Task: estimate the r2SCAN result for Cu4SnGeS6 in P1 (1/1 superlattice) (remark: doubtful: it includes the strain energy of another functional's geometry).
Answer: energy of formation -0.43 eV per atom